Calculated properties

Task: estimate the r2SCAN+D3(BJ) result for C10H6Br2AuI4N2 (P-1).
Answer: energy of formation 0.0 eV per atom